Calculated properties

Formula & Symmetry & System & Method & Result \\
\hline
(111) fluorite-type AuGa2 surface & - & 14.1 Å thick film & DFT-PBE & density of electronic states g(E) within roughly 0.2 eV on either side of the Fermi level 0.369 states/eV per atom \\
(001) MoFe2B4 surface & Immm & 18.7 Å thick film & CHGNet 0.3.0 (machine-learned potential) & surface formation energy 1.10 J/m2 \\